Calculated properties

Compound  System  Functional  Remark  Result
[Ag(C2H2N3)(H2O)] (solvent: water)  linear, singlet, ligand bound by 1 ring N; ligand, in any protonation state: 1,2,4-triazole  B3LYP-D4/C-PCM with 12 explicit outer waters  -  average distance between Ag and the coordinating ring N of the ligand 2.087 Å; mean Ag–O(aqua) distance 2.150 Å; number of H-bonds donated to outer-shell waters 2; number of hydrogen bonds accepted from outer-sphere water molecules 4
CHNH2 adsorbed on Si-terminated C54-TiSi2(111)  -  r2SCAN+rVV10//rev-vdW-DF2  the same calculation in rev-vdW-DF2 missed its lab check  formation energy E_f with respect to gaseous CH4, NH3 and H2 1.37 eV